Simulation summary

HSE06 run on Y2Ni2O7 [#227], neutral O interstitial, simulation box of 44 atoms finished: calculated width of the largest electronic gap close to EF = 1.586 eV, calculated highest occupied to lowest unoccupied eigenvalue gap = 1.586 eV
r²SCAN run on LiCO2 [#14], B-on-C substitution, on 1 of 8 sublattice sites (remark: doubtful) finished: calculated width of the largest electronic gap close to EF = 1.500 eV
RS-DDH run on La2ZnO4 [#2], S-on-O substitution (site 4 of 4), on 1 of 16 sublattice sites finished: calculated width of the largest electronic gap close to EF = 5.098 eV, calculated highest occupied to lowest unoccupied eigenvalue gap = 5.098 eV
HSE06 run on rutile MgF2, Bi-on-Mg substitution, on 1 of 8 sublattice sites finished: calculated width of the largest electronic gap close to EF = 4.580 eV, calculated highest occupied to lowest unoccupied eigenvalue gap = 1.835 eV, M_tot per cell = 1 μB [observed: undoped MgF2 (P42/mnm): band gap = 12.0 eV]